HSE06 gives AgNiSnS₄ (#74) a calculated energy band gap of 0.00 eV. HSE06 predicts that RbTlSiS₃ (#12) has a calculated energy band gap of 3.13 eV.